DFT results

acid hydrolysis of the Ge–Cl bond in Ge(OH)3-Cl by aqueous H3O⁺ (3 further explicit waters, etchant at 1 mol/L, an alternative to the lowest path found, associative path) was studied in ωB97M-V/SMD//B3LYP-D4 (remark: this method missed its lab check; probably too high, as the hydronium must stay beside the bond), where its activation free energy at 25 °C (largest rise from the reactants or any earlier minimum) equals 82.1 kJ mol⁻¹.

A Ga atom (neighbours O at 1.77, 1.89 and 1.90 Å; nearest metal Ga at 2.51 Å; 2.41 Å from the defect) at an O vacancy holding one H (charge 0; as H on metal; the missing O was bonded to 3 Ga; nearest metals Ga at 1.7 Å, Ga at 1.8 Å, Ga at 2.4 Å, Ga at 3.4 Å and Ga at 3.7 Å) in amorphous GaZnO_x (Ga/Zn = 5/1) was studied in HSE06 on r2SCAN geometries (remark: not checked against measurements; a learned potential made the glass; this method's Ga and In couplings were 30 to 70% too small in two measured radicals; the isotropic part lacks core polarization; this form is never the stable one in HSE06), where its isotropic hyperfine coupling a_iso of gallium-69 equals 597 MHz, its principal ⁶⁹Ga hyperfine coupling constant of smallest magnitude equals 527 MHz, its intermediate-magnitude principal component of the gallium-69 hyperfine interaction equals 535 MHz and its largest-magnitude principal value of the ⁶⁹Ga hyperfine tensor equals 727 MHz.

Co(0001): cyclo[CH2CH2CH2CH2CH2CH]* → cyclo[CH2CH2CH2CH2CHCH]* + H* was studied in harmonic transition-state theory on RPBE//rev-vdW-DF2, where its base-10 logarithm of the forward reaction rate constant in s⁻¹ at 200 °C equals 9.7, its base-10 logarithm of the forward reaction rate constant in s⁻¹ at 300 °C equals 10.3, its base-10 logarithm of the forward reaction rate constant in s⁻¹ at 400 °C equals 10.7 and its log10 of the reverse rate coefficient in s⁻¹ per surface site at 300 °C, for unit coverages of the reacting species equals 8.3.

An O atom (of a hydroxyl; neighbours Ga at 1.92 Å (which has 4 O), Zn at 2.08 Å (4 O), Zn at 2.22 Å (5 O); H at 0.970 Å; 0.97 Å from the defect) at interstitial H (charge +1; as a hydroxyl; nearest metals Ga at 2.4 Å, Zn at 2.5 Å, Zn at 2.6 Å, Ga at 2.8 Å and Zn at 3.1 Å) in amorphous GaZnO_x (Ga/Zn = 1/2) was studied in r2SCAN ΔSCF (remark: a learned potential made the glass; without the cell's charged background, about 0.2 eV higher per unit of positive charge), where its O 1s XPS binding energy shift vs. the mean over O atoms in the defect-free film equals 2.35 eV.

Within optB88-vdW//r2SCAN+rVV10, the reaction GaMe3 → GaMe2* + Me* (GaMe3 = trimethylgallium) at a full inhibitor layer of butanethiol (bound by BuSH → C4H9S* + ½ H2; 5.9 per nm²) on bare Mo(110) surface (1.54 nm² cell) (remark: not checked against measurements; a higher saddle may lie on the way; the inhibitors move aside, over an unknown barrier; the top may be a constrained point on the way into the layer) is found to have an apparent activation energy relative to the separated reactants of 2.10 eV.

Within B2GP-PLYP-D3(BJ)//ωB97X-D3(BJ), the gas-phase DEA reaction IrH2F2 + e⁻ → IrHF2⁻ + H (remark: not checked against measurements) is found to have a thermodynamic threshold (T = 0 K) of 0.07 eV.

A Zn atom (bonded to 4 O; 3.69 Å from the defect) at an O vacancy holding one H (charge +1; as H on metal; the missing O was bonded to 4 In; nearest metals In at 2.1 Å, In at 2.3 Å, In at 2.3 Å, In at 2.5 Å and Ga at 3.5 Å) in amorphous In-Ga-Zn-O (In:Ga:Zn = 3:1:2) was studied in DFT-r2SCAN (remark: not checked against measurements; a learned potential made the glass; without the cell's charged background, about 0.2 eV higher per unit of positive charge; with the core hole its sign may differ), where its initial-state Zn 1s core-level shift (CLS) from the mean Zn binding energy in the defect-free film equals -0.35 eV and its initial-state Zn 1s core-level binding energy shift relative to the same atom in the defect-free structure equals 0.02 eV.

the gas-phase dissociative ionization e⁻ + AsH2(SiH3) → AsH2 + SiH3⁺ + 2 e⁻ was studied in CCSD(T)//ωB97X-D3(BJ) (remark: not checked against measurements), where its thermodynamic threshold (T = 0 K) equals 10.80 eV.